Calculated properties

Sc3Sb2Se (P-3m1), on the lattice of Y3Sb2Se
functional: GGA-PBEsol
ρλ along the c-axis: 34.01 10⁻¹⁶ Ω m²

tetragonal CaTaGe (P4/nmm, No. 129)
functional: GGA-PBEsol
ρλ along the c-axis: 79.81 10⁻¹⁶ Ω m²

tetragonal Hf3Ru2Ni (P4/mmm, No. 123)
functional: r²SCAN
ρλ along the c-axis: 8.346 10⁻¹⁶ Ω m²

rhombohedral HfZrTiN2 (R3m, No. 160)
functional: r²SCAN
ρλ along the c-axis: 15.29 10⁻¹⁶ Ω m²